Calculated properties

We ran HSE06 on As15NF80 (#187) and found that its computed band gap is 6.3 eV.
When MnAl30GeO48 (P1) is calculated with HSE06, the computed band gap is 4.2 eV.
When CeSc2In9(BO3)12 (#149) is calculated with HSE06, the computed band gap is 2.8 eV.
When CaCN2 (#194) is calculated with HSE06, the computed band gap is 4.8 eV.
When Pt5PbBi (#139) is calculated with LDA, the computed band gap is 0.0 eV.
When PdZrO4 (#13) is calculated with r²SCAN, the computed band gap is 0.8 eV.
We ran r2SCAN+rVV10 on Si5O(AsO4)6 (R-3) and found that its computed band gap is 4.5 eV.
We ran HSE06 on BaSr3O4 (Pm-3m) and found that its computed band gap is 3.9 eV.